Calculated properties

r2SCAN predicts that the Hf$_{4}$C$_{2}$AsS (11$\bar{2}$0) surface [P$\bar{6}$m2] (8.4 Å thin film) has a density of states within about 0.2 eV of the Fermi level of 0.431 states/eV per atom.

PBEsol predicts that the Zn$_{3}$NiY (001) surface [P2$_{1}$/m] (13.0 Å thin film) has a density of states within about 0.2 eV of the Fermi level of 0.655 states/eV per atom.

HSE06 predicts that Cu$_{2}$Ba$_{3}$O$_{5}$ [Immm] has a density of states within about 0.2 eV of the Fermi level of 0.143 states/eV per atom.

r2SCAN gives the Zn$_{2}$Ca$_{3}$Sr (110) surface [P4mm] (5.3 Å thin film) (remark: doubtful) a density of states within about 0.2 eV of the Fermi level of 1.024 states/eV per atom.